{"compound": "cubic Ni₂WV₃N", "space_group": "Fd3̄m", "method": "DFT-r2SCAN", "mean atomic volume [Å³/atom]": 12}